Task: estimate the PET-OMAD-S (machine-learned potential) result for ruarsite (RuAsS).
Answer: volume per atom 16 Å³/atom